Computed values

## α-cristobalite SiO2(101) with 4.9 single silanols per nm², band of the umbrella of CH3 bonded to N (6 modes per cell) at the reacting site after the step Zn-O-H* + Hf(NMe2)4 → Zn-O-Hf(NMe2)3* + HNMe2 (earlier: ZnMe2 binds at O-H and loses Me as CH4, then H2O replaces the grafted group's Me with OH, releasing CH4), 1.6 nm² cell
PBEsol results
remark: not checked against measurements; the product may have lower forms; rough, from few k-points
I$_{IR}$ per cell (in-plane, x + y): 15 km/mol